Simulation summary

We ran HSE on Si_P in Ga3AlP4 (#215) (an ordered alloy) and found that its shortest Si–Ga separation, defect charge 0 is 2.37 Å and its silicon displacement from the lattice site in the 0 charge state is 0.10 Å.